Calculated properties

When Mn3CdN (space group Pm-3m) (lattice fixed to that of Mn3ZnN) is calculated with LDA (VWN), the density of electronic states g(E) within roughly 0.2 eV on either side of the Fermi level is 1.291 states/eV per atom, the spin polarization P close to the Fermi level is -22.09 % and the maximum local spin moment is 2.179 Bohr magnetons. When HgZn5Te6 (space group P3m1) is calculated with r²SCAN+rVV10, the calculated minimum direct energy gap is 0.894 eV. When Al3B2As5 (space group Imm2) is calculated with rVV10, the calculated minimum direct energy gap is 0.832 eV. When Sr2AuP (space group Fm-3m) is calculated with DFT (PBEsol) (remark: without LO-TO splitting), the highest phonon wavenumber at q = 0 (without LO–TO splitting) is 156 cm⁻¹.